At the r2SCAN level, an O atom (bonded to 2 In and 1 Zn at 2.08 to 2.14 Å) in amorphous In-Zn mixed oxide with a molar In-to-Zn ratio of 1:3 (defect-free, quenched sample 4) (remark: such values missed their lab check; a learned potential made the glass) shows a quadrupole coupling C_Q of ¹⁷O of 4.23 MHz and a field-gradient asymmetry η of 0.69.
According to DD-r²SCAN + one-dimensional multiphonon theory with HSE06 coupling, a Ru interstitial defect in alpha-aluminum(III) oxide in R3̄c, #167 (net spin 1 μB at charge +1 and 2 μB at charge 0) (remark: the spin is unsure; near or past the s-wave limit, so it only shows fast capture; such values missed their lab check badly, and real capture can be far faster) has a direct multiphonon capture cross-section at 300 K (electron capture at charge +1) of 5e-15 cm².
According to B2GP-PLYP-D3(BJ)//ωB97X-D3(BJ), the gas-phase ion-pair formation e⁻ + AlCl3(SMe2) → AlCl2(SMe2)⁺ + Cl⁻ + e⁻ (remark: not checked against measurements) has a thermochemical threshold energy at 0 K of 7.67 eV.
According to optB88-vdW//rev-vdW-DF2, Pd₂Zn in Pnma, #62 (remark: not checked against measurements; counts from a falsely ferromagnetic state of an element) has a harmonic free energy of formation at 200 °C of -0.450 eV/atom, a harmonic free energy of formation at 300 °C of -0.448 eV/atom and a harmonic free energy of formation at 400 °C of -0.446 eV/atom.
According to r²SCAN on PBEsol geometries, O atoms dispersed at random in the lattice interstices of molybdenum in Im3̄m, #229 (3.0 per 100 lattice sites) has a rough share of the projected density of states at the Fermi level (on Mo) of 99 % and a rough share of the projected density of states at the Fermi level (on O) of 1 %.
According to r²SCAN+rVV10, SnCl4 adsorbed on amorphous Si₂N₂O surface terminated with 1.7 NH₂, 3.4 OH and 3.4 NH groups per nm² (1.18 nm² cell) (remark: one patch of a glass that a learned potential made; the slab has a lower form) has a shortest distance from the molecule's Sn to the surface's N of 2.30 Å, a shortest distance from the molecule's Cl to the surface's H of 2.26 Å, an elongation of the molecule's most stretched Sn-Cl bond on adsorption of 6 % and a net Bader charge of the adsorbed molecule of -0.26 e.
According to r2SCAN, manganese substituted for nickel at the (011) twin boundary in MnP-structured NiSi (one solute atom per 0.66 nm²) (remark: not checked against measurements) has a segregation energy from a substitutional site in bulk NiSi (negative if bound) (most stable site) of -0.08 eV.
At the r2SCAN level, an O atom (bonded to 2 Ga and 2 Zn; 3.69 Å from the defect) at an O vacancy holding two H (charge +2; as one H on metal and a hydroxyl; the missing O was bonded to 1 Ga and 3 Zn; nearest metals Ga at 1.9 Å, Zn at 1.9 Å, Zn at 2.1 Å, Zn at 2.8 Å and Zn at 3.3 Å) in amorphous Ga-Zn oxide (Ga:Zn = 1:2) (remark: such values missed their lab check; a learned potential made the glass) shows a quadrupole coupling C_Q of ¹⁷O of 3.77 MHz and a field-gradient asymmetry η of 0.36.
According to vdW-DF2, MoO₂Cl₂ adsorbed on the clean Ir(111) surface (coverage 0.98 per nm², reacted: split into MoO2Cl (on Ir) and Cl (on Ir), 1 Mo-Cl bond opened) (remark: the same calculation in r2SCAN+rVV10 missed its lab check; other products may be lower) has a reactive adsorption energy from the gas (negative if exothermic) of -1.21 eV.
At the ωB97M-V//ωB97X-D3(BJ) level, the gas-phase dissociation AlFCl2⁻ → AlFCl + Cl⁻ (remark: not checked against measurements) shows a dissociation energy at 0 K of 2.56 eV.
According to harmonic transition-state theory on optB88-vdW//rev-vdW-DF2, the reaction Ta(N(CH3)2)2(NH)* → Ta(HN(CH3)2)(N(CH3)2)N* on N-terminated ε-TaN(10-11) (remark: the same calculation in rev-vdW-DF2 missed its lab check on barriers) has a log10 of the forward rate constant in s⁻¹ (200 °C) of -3.7, a log10 of the forward rate constant in s⁻¹ (300 °C) of -0.7, a log10 of the forward rate constant in s⁻¹ (400 °C) of 1.3 and a log10 of the backward rate constant in s⁻¹ (300 °C) of 5.0.
According to r²SCAN+rVV10, an unsupported 8-cation-layer HfO₂ (1̄01) slab cleaved from the monoclinic P21/c phase (at +3% biaxial strain, bare) (remark: the same calculation in HSE06 missed its lab check; the k-mesh can miss a band edge) has an ionisation energy (from the bulk band edge, mean of both faces) of 6.57 eV.
At the r²SCAN+rVV10//rev-vdW-DF2 level, SiN adsorbed on the Co/Si-terminated CoSi(100) surface (remark: the same calculation in rev-vdW-DF2 missed its lab check; the slab's lower magnetic state isn't used) shows a formation energy (against NH3(g), SiH4(g) and H2(g)) of 0.06 eV.
At the scalar-relativistic r²SCAN level, a single gas-phase pair of neutral Se and Mo atoms (lowest electronic state found) shows an energy of the next electron configuration found above the lowest (0.9 Å apart) of 0.22 eV, an energy of the next electron configuration found above the lowest (1 Å apart) of 0.24 eV, an energy of the next electron configuration found above the lowest (1.1 Å apart) of 0.51 eV, an energy of the next electron configuration found above the lowest (1.2 Å apart) of 0.11 eV, an energy of the next electron configuration found above the lowest (1.3 Å apart) of 0.68 eV and an energy of the next electron configuration found above the lowest (1.4 Å apart) of 0.01 eV.
At the rev-vdW-DF2 on r²SCAN+rVV10 geometries level, B/h-BN (one atom on a free-standing monolayer with a single N vacancy) (the relaxed defect's two sides differ, and one is called the upper) (remark: r2SCAN+rVV10 missed the one such barrier measured; changing places with one of the sheet's atoms may be far easier; partly strain, at r2SCAN+rVV10's lattice constant) shows an energy relative to the free atom (at the transition state for passing through) of -6.47 eV and an energy relative to an adatom on the pristine sheet (at the transition state for passing through) of -5.81 eV.
At the HSE06 ΔSCF on r²SCAN+rVV10 geometries level, a C atom (bonded to 3 H and N; one of 2 alike) of intact adsorbed 1,3-dimethylimidazol-2-ylidene on amorphous SiO₂ surface at a coverage of 4.1 OH per nm² (coverage 0.69 per nm²) (remark: its lab check passed, but had no case like this; one small patch, and a learned potential made the glass; the surface is metastable, as it has a lower form; at best metastable, as a reacted form is lower) shows a core-level C 1s binding energy (from the vacuum level of the adsorbate-free surface, calibrated to one measured line) of 292.27 eV.
According to r2SCAN, self-trapped holes (a peroxide at charge +2) in amorphous In-Ga-Zn oxide (In:Ga:Zn = 3:1:1) (on atoms within a few Å of an O site at the top of the valence band, originally bonded to Zn at 1.88 Å, Zn at 1.97 Å, In at 2.09 Å, Fermi level at the conduction band minimum, against the perfect film) (remark: a learned potential made the glass; not checked against measurements, and a related check on crystals missed; one site in one model; the holes would rather be in the valence band) has a formation energy (charge +2) of 2.83 eV.
At the r2SCAN level, an O atom (bonded to 4 In; 2.78 Å from the defect) at an O vacancy holding one H (charge +1; as H on metal; the missing O was bonded to 3 In; nearest metals In at 2.0 Å, In at 2.1 Å, In at 2.8 Å, In at 3.3 Å and In at 3.7 Å) in amorphous In-Zn oxide (In:Zn = 2:1) (remark: such values missed their lab check; a learned potential made the glass) shows a quadrupole coupling C_Q of ¹⁷O of -1.48 MHz and a field-gradient asymmetry η of 0.60.
At the harmonic transition-state theory on rev-vdW-DF2 level, dissociation of adsorbed SiClI into adsorbed SiI and an adsorbed Cl atom on Si-terminated MnP-type RhSi(011) (axes b < a < c) (remark: this method missed its lab check on barriers) shows a log10 of the forward rate constant in s⁻¹ (200 °C) of 8.8, a log10 of the forward rate constant in s⁻¹ (300 °C) of 9.5, a log10 of the forward rate constant in s⁻¹ (400 °C) of 10.0 and a log10 of the backward rate constant in s⁻¹ (300 °C, per site at unit coverages) of 9.6.
At the RPBE//rev-vdW-DF2 level, AlBrCl(a) → AlBr(a) + Cl(a) on the Al-terminated (110) face of Al₃Ta (remark: this method puts whole depositions too far uphill; the surface itself rearranges) shows a reaction energy (each species adsorbed separately) of 0.50 eV.
At the B2GP-PLYP-D3(BJ)//ωB97X-D3(BJ) level, the gas-phase dissociative ionization e⁻ + GeMe3 → GeMe2⁺ + CH3 + 2 e⁻ (remark: not checked against measurements) shows a thermochemical threshold energy at 0 K of 9.85 eV.
According to RPBE//rev-vdW-DF2, adsorbed PF₂ on Si-terminated tetragonal MoSi₂(112) (remark: the same calculation in rev-vdW-DF2 missed its lab check) has a formation energy (against HF(g), PH3(g) and H2(g)) of -0.72 eV.
At the r2SCAN level, RuAl (CsCl prototype), Σ3 (112)[11̄0] symmetric tilt grain boundary, Ti on Al site (substituting for Al 1.4 Å from the boundary plane, one solute atom per 0.87 nm²) (remark: not checked against measurements; the host has moments that may be an artifact) shows a segregation energy from a substitutional site in bulk RuAl (negative if bound) of 0.15 eV.
At the scalar-relativistic Hartree-Fock level, a single gas-phase pair of neutral Ar and Ga atoms (lowest electronic state found, head-on collision, by centre-of-mass energy) (remark: not checked against measurements) shows a distance of closest approach (at 1000 eV) of 0.514 Å and a distance of closest approach (at 3000 eV) of 0.341 Å.
According to CCSD(T)//PBE0-D3(BJ), the gas-phase reaction GeMe3(nBu) → GeHMe3 + C4H8 (C4H8: 1-butene) (remark: not checked against measurements) has an activation enthalpy at 298 K (one step) of 381.7 kJ/mol.
According to r²SCAN (VASP), N_C at the (111) intrinsic stacking fault in carborundum in F4̄3m, #216 (charge +1) has a Bader charge of N (on the site nearest the fault plane) of -2.3 e, a shortest N-Si distance (on the site nearest the fault plane) of 1.912 Å, a displacement of N off its site (on the site nearest the fault plane) of 0.00 Å, a Bader charge of N (far from the fault) of -2.3 e, a shortest N-Si distance (far from the fault) of 1.909 Å and a displacement of N off its site (far from the fault) of 0.00 Å.
At the scalar-relativistic Hartree-Fock level, a single gas-phase pair of neutral H and K atoms (lowest electronic state found, head-on collision, by centre-of-mass energy) (remark: not checked against measurements) shows a distance of closest approach (at 1 eV) of 1.581 Å, a distance of closest approach (at 3 eV) of 1.371 Å, a distance of closest approach (at 10 eV) of 1.001 Å, a distance of closest approach (at 30 eV) of 0.682 Å, a distance of closest approach (at 100 eV) of 0.4458 Å and a distance of closest approach (at 300 eV) of 0.2668 Å.
According to RPBE//PBE0-D3(BJ), the gas-phase reaction CH3CHNH → CH2CHNH + H (remark: not checked against measurements) has a reaction enthalpy at 298 K of 355.4 kJ/mol.
At the RPBE on rescaled r²SCAN geometries level, an unsupported Ø 0.85 nm nanowire with [111] axial orientation, made of copper in Fm3̄m, #225 (31 atoms per repeat) shows a density of states at the Fermi level of 0.466 states/(eV atom).
According to ωB97M-V//ωB97X-D3(BJ), gaseous PtOBr2⁻ (doublet, anion of: dibromooxoplatinum) has an electronic energy of the quartet relative to the doublet of 0.17 eV.
According to r²SCAN ΔSCF, an O atom (neighbours Zn at 1.95 Å (which has 4 O), Ga at 1.96 Å (4 O), In at 2.11 Å (5 O), In at 2.26 Å (6 O); 2.46 Å from the defect) at interstitial H (charge -1; as H on metal; nearest metals Ga at 1.6 Å, Ga at 1.8 Å, Ga at 2.6 Å, Zn at 2.7 Å and Zn at 3.4 Å) in low-density amorphous structure of InGaZnO₄ at 5.24 grams per cubic centimetre (remark: not checked against measurements; a learned potential made the glass; usually not the lowest form at this charge; without the cell's charged background, about 0.2 eV higher per unit of positive charge) has a core-level O 1s binding-energy shift (relative to its element's mean in the defect-free film) of -0.37 eV.
According to r²SCAN+rVV10, HfO₂ with the monoclinic P21/c structure and 12.5% cationic substitution by C (stress-free, one quasi-random Hf28C4O64 cell) (remark: not checked against measurements) has a shortest edge of the pseudocubic cell of 5.103 Å, a middle edge of the pseudocubic cell of 5.121 Å and a longest edge of the pseudocubic cell of 5.334 Å.